DFT results

crystal & system & functional & remark & result \\
\hline
H interstitial near where Si$_3$N$_4$ meets the (1$\bar{1}$00) face of GaN & 2.2 Å deep on the GaN side of interface 2, q = +1 bonds to 1 N, q = -1 bonds to 3 Ga & HSE06 & one site in one model; its rebonding leaves an atom further out short of a bond; the defect moves or rebonds away from this site; the H stays a proton, with its electrons on the stack's own atoms; this method missed its lab check & isotropic 69Ga hyperfine parameter at the most spin-polarized atom in charge state 0 3219.6 MHz \\
interstitial H near the interface of SiO2 on the polar faces of Al0.25Ga0.75N & 0.0 Å into the amorphous SiO2 from interface 2, the N face, (000-1), of Al0.25Ga0.75N against SiO2, bonded to 1 O at charge +1, bonded to 1 N at charge -1 & HSE06 & one site in one model; the H stays a proton, with its electrons on the stack's own atoms; this method missed its lab check & isotropic 69Ga hyperfine parameter at the most spin-polarized atom in charge state 0 5374.2 MHz \\
Ga_i point defect near the interface of a-HfO$_2$ on a-In$_3$GaZn$_2$O$_8$ & 3.5 Å into the amorphous HfO2 from interface 1, bonded to 5 O at charge +3, bonded to 1 Hf + 3 O at charge +1 & HSE06 & one site in one model; this method missed its lab check & isotropic 69Ga hyperfine parameter at the most spin-polarized atom in charge state +2 4071.6 MHz \\
near-interface V_As plus O for Al$_2$O$_3$ on Ga-terminated GaAs(001) & 1.7 Å below interface 1 on the GaAs side, top Al$_2$O$_3$/cation-terminated GaAs(001) interface & HSE06 & one site in one model; this method missed its lab check & isotropic 69Ga hyperfine parameter at the most spin-polarized atom in charge state 0 3148.2 MHz \\
V_N defect in the interface region of SiO$_2$ on GaN(1$\bar{1}$00) & distance from interface 1 into GaN = 1.7 Å, 4 bonds to Ga & HSE06 & one site in one model; this method missed its lab check & isotropic 69Ga hyperfine parameter at the most spin-polarized atom in charge state -2 2421.6 MHz \\